- Ga₃Al₃P₄As₂ (P-4m2, No. 115), Sn on the Ga site (Sn_Ga) (next to 4 As), 1 in 12: HSE06 calculated widest band gap in the vicinity of the Fermi level 1.817 eV, calculated HOMO-LUMO energy gap ΔE_HL 0.000 eV
- SrEuAu2Zn4Ge2 (Amm2): r2SCAN formation energy per atom -0.6 eV atom⁻¹
- Ta₄CS₅ (C2/m, No. 12), (100) surface plane, 21.9 Å film: MS1 (remark: doubtful) E_vac − E_F 4.1 eV
- Zr₄CSb₂As (P-3m1, No. 164), (11-20) surface plane, 7.2 Å film: r2SCAN mean NN distance 2.528 Å, z_max − z_min of the slab's atomic positions 6.294 Å, shortest nearest-neighbor distance 2.192 Å
- SrAu2Ga2Sn, (11-20) film, about 9 Å thick: OFR2 E_vac − E_F 3.7 eV
- Ba2SrMg2As4 (C2/m): PET-OMat-S (machine-learned potential) shear modulus (VRH average) 23.63 GPa, E_Hill 58.94 GPa, highest Γ-point phonon frequency of the simulation cell 259.0 cm⁻¹, mixing enthalpy with respect to C2/m Ba₃Mg₂As₄ and C2/m Sr₃Mg₂As₄ -10.66 meV atom⁻¹, Hill-averaged Poisson ratio 0.247, longitudinal sound velocity v_l (polycrystalline) 3.952 km s⁻¹
- zinc-blende mercuric selenide (F-43m, No. 216), Co on the Hg site (Co_Hg), 6.25% Co: WC total magnetization of the cell 2.927 μB, largest local spin magnetic moment μ_spin 2.284 μB
- NbW₃Se₆Te₂ (P3m1, No. 156), neutral antisite W on the Te sublattice (W_Te) (site 2 of 2), 36-atom cell: r²SCAN+rVV10 avg. 1NN radial relaxation around the defect (+ outward, − inward) -0.331 Å, maximum atomic displacement in the host lattice 0.335 Å